PET-MAD-S 1.6 (machine-learned potential) predicts that YAsS(010) in Pnma (3.8 Å film) has a surface energy per unit area of 0.6 J/m2. r2SCAN+SOC predicts that BaPtP<sub>2</sub> in P2/m has a N(E) within ~0.4 eV of E<sub>F</sub> of 0.104 states/eV per atom. DFT-HSE06 gives neutral antisite sulfur on the selenium sublattice (S<sub>Se</sub>) (3-fold site) in a sheet of Sb<sub>6</sub>S<sub>4</sub>Se<sub>2</sub>Te<sub>3</sub> (30-atom cell) (remark: doubtful) an E<sub>vac</sub> − E<sub>VBM</sub> of 5.3 eV. DFT-PBEsol predicts that Cs<sub>2</sub>ZnSi(010) in Cmcm (15.5 Å film) has an electron affinity (EA) of 0.5 eV. r2SCAN+D3(BJ) gives NbW2MoS8 in Pm an average layer-to-layer distance of 6.048 Å. SevenNet-l3i5 (machine-learned potential) predicts that AuBi in Fm-3m has a formation enthalpy of 0.0 eV atom⁻¹. vdW-DF-cx predicts that a nickel atom occupying a lithium lattice site (Ni<sub>Li</sub>) in CsCl-type LiPb (25% Ni) has a N(E) within ~0.4 eV of E<sub>F</sub> of 0.438 states/eV per atom. DFT-r2SCAN predicts that B5P2AsSb2 in Imm2 has a unit cell dimension a of 3.433 Å, a lattice parameter b of 3.435 Å, a lattice constant c of 24.52 Å, a crystallographic density D<sub>x</sub> of 4.990 g/cm3, a mean NN distance of 2.072 Å and a smallest interatomic separation of 2.022 Å.